Calculated properties

Task: estimate the PBEsol result for the SnTe₂ (0001) surface [P3̄m1] (thickness t = 11.4 Å).
Answer: surface energy γ 0.2 J m-2

Q: What does r2SCAN+D3(BJ)-ATM+SOC give for the (100) surface of Au2Cu2SnSb [I4mm] (6.2 Å film)?
A: The work function Φ is 4.6 eV.